Q: What does r²SCAN give for wurtzite Al0.67Sc0.33N with Hf on 12.5% of the cation sites and compensating vacancies on 4.17% of the cation sites (stress-free, one quasi-random Al24Sc16Hf6N48 cell, single domain) (remark: the same calculation in r2SCAN+rVV10 missed its lab check)?
A: The piezoelectric charge coefficient (d31) is -13.9 pm/V and the piezoelectric charge coefficient (d15) is -1.0 pm/V.

Q: What does r²SCAN give for an O atom (bonded to 1 In and 2 Ga; 2.83 Å from the defect) at an O vacancy holding two H (charge 0; as two H on metals; the missing O was bonded to 2 In and 1 Ga; nearest metals In at 2.0 Å, Ga at 2.0 Å, In at 2.9 Å, Ga at 3.6 Å and Ga at 3.9 Å) in amorphous InGaZnO₄ (remark: such values missed their lab check; a learned potential made the glass; includes a lasting rearrangement of the glass)?
A: The NQCC C_Q for ¹⁷O is 6.39 MHz and the EFG tensor asymmetry is 0.18.

Task: estimate the CCSD(T)//PBE0-D3(BJ) result for the gas-phase reaction Sn(tBu)(NMe2)3 + H2O → Sn(NMe2)3(OH) + isobutane (remark: not checked against measurements; the barrier from the reactants' complex may be much higher).
Answer: enthalpy of activation at 298 K (one step, relative to separated reactants) 158.5 kJ/mol

Task: estimate the r²SCAN result for an O atom (bonded to 1 In and 3 Zn; 2.97 Å from the defect) at an O vacancy (charge 0; the missing O was bonded to 2 In and 2 Zn; nearest metals Zn at 1.7 Å, In at 1.8 Å, In at 2.5 Å, Zn at 2.6 Å and Zn at 3.5 Å) in amorphous oxide with a metal composition of In:Ga:Zn = 1:1:2 (remark: such values missed their lab check; a learned potential made the glass).
Answer: NQCC C_Q for ¹⁷O -3.36 MHz and EFG tensor asymmetry 0.17

Task: estimate the LAK on r²SCAN geometries result for an O atom (bonded to 1 In, 2 Ga and 1 Zn; to 1 In and 2 Ga without the defect; 3.47 Å from the defect) at interstitial H (charge +1; as a hydroxyl; nearest metals Ga at 2.4 Å, In at 2.5 Å, Ga at 2.5 Å, Zn at 2.6 Å and Ga at 2.9 Å) in amorphous In-Ga-Zn oxide (In:Ga:Zn = 2:2:1) (remark: such values missed their lab check; a learned potential made the glass).
Answer: NQCC C_Q for ¹⁷O -3.70 MHz

Q: What does HSE06-D3//r²SCAN+rVV10 give for adsorbed SiH₂Cl₂ on a fluorinated wz-ZnO (101̄0) surface carrying 11.9 F atoms per nm² (coverage 0.75 per nm², intact) (remark: not checked against measurements; the surface is metastable, as it has a lower form; at best metastable, as a reacted form is lower in r2SCAN+rVV10)?
A: The adsorption energy (negative if bound) is -0.53 eV.

Q: What does r²SCAN give for substitutional N on the O site in amorphous In-Zn-O (In:Zn = 1:3) (at an O site originally bonded to Zn at 1.93 Å, Zn at 1.96 Å, In at 2.17 Å, Zn at 2.19 Å, Fermi level at the conduction band minimum, against ½N2 and ½O2) (remark: a learned potential made the glass; not checked against measurements, and a related check on crystals missed; a single hole may be bound too weakly; one site in one model)?
A: The E^f (q = 0) is 4.37 eV.

Task: estimate the r²SCAN+rVV10 result for an isolated slab with 8 metal-atom layers built from bulk P21/c ZrO₂ in the (1̄01) orientation (with 3 × (O replaced by 2 F) on each face per 35 Å² cell) (remark: not checked against measurements).
Answer: average bond length in cation layer 1 from the surface (averaged over both surfaces) 2.045 angstrom, average bond length in cation layer 2 from the surface (averaged over both surfaces) 2.155 angstrom, average bond length in cation layer 3 from the surface (averaged over both surfaces) 2.142 angstrom and average bond length in cation layer 4 from the surface (averaged over both surfaces) 2.143 angstrom

Q: What does RPBE//rev-vdW-DF2 give for an adlayer of CO on the Si termination of CoSi₂(111) (1.12 nm² cell) (remark: not checked against measurements; the surface itself rearranges; at best metastable in rev-vdW-DF2; a forced packing, past saturation)?
A: The average chemisorption or physisorption energy per adsorbate at 14.3 per nm², negative if bound is 0.12 eV.

Task: estimate the GGA-PBEsol result for Ir_5 cluster on the clean Ti-terminated TiN(111) surface (lowest form found, unreacted with the surface) (remark: the same calculation in r2SCAN+rVV10 missed its lab check; includes a change of the slab's own moment; a larger cell may hold a lower, longer shape; the slab's magnetism may be an artefact).
Answer: E/atom above the bulk metal -0.34 eV, average binding energy per atom of the supported cluster, free-atom reference (positive = bound) 8.72 eV and E_frag (3 + 2 atoms, fragments adsorbed) 0.19 eV

Q: What does HSE06 ΔSCF on r²SCAN geometries give for F on O's site next to a vacancy of Si in alpha-quartz SiO2 (P3221) (charge -3, atom: F with 1 Si at 1.58 Å, part of the defect) (remark: such values missed their lab check, which had only other elements; an unsure alignment)?
A: The F 1s XPS chemical shift vs. F on the O site (q = +1) is -6.01 eV.

Q: What does rev-vdW-DF2 give for dmbd adsorbed on Ru(10-15) (dmbd: 2,3-dimethylbutadiene)?
A: The nearest-neighbour C_ads–Ru_surf distance is 2.13 angstrom and the largest C-C bond length inside the adsorbate is 1.52 angstrom.